cubic strontium pyrotantalate (Sr₂Ta₂O₇) (space group Fd3̄m, no. 227); HSE06@PBE; calculated lowest direct bandgap 3.535 eV; vs experimental value: Sr2Ta2O7 (Cmcm): band gap 4.6 eV (powder)
HfTiN2 (space group P4/mmm), -1.6% uniaxial strain along [110]; DFT-PBE (remark: without LO-TO splitting); top zone-centre optical mode 593 cm-1